Simulation summary

Crystal	System	Method	Remark	Activation barrier relative to the adsorbed state [eV]	Saddle-point energy relative to the separated reactants [eV]	ΔE‡_rev (adsorbed products) [eV]	Ea,overall incl. desorption (largest energy increase from any state to a later one) [eV]
α-cristobalite SiO2(101) with 4.9 single silanols per nm²	reaction O-H* + YCp3 → O-Y(C5H5)2* + CpH (first ligand exchange), 1.63 nm² cell	RPBE//r2SCAN+rVV10	r2SCAN+rVV10 missed its lab check on barriers	0.66	0.78	0.90	0.78